Within r²SCAN+rVV10, S-Si-Ag glass (23 at.% Si and 20 at.% Ag, balance S) (remark: a learned potential made the glass) is found to have a density of 3.494 g/cm³, a modulus of elasticity in tension of 30.7 GPa, an average coordination number Z of 3.42, a mean bond length of 2.364 Å and a ΔEf of -0.460 eV atom⁻¹.